Simulation summary

Q: What does PBEsol give for a sheet of SnPtSe4?
A: The ionization potential is 5.44 eV.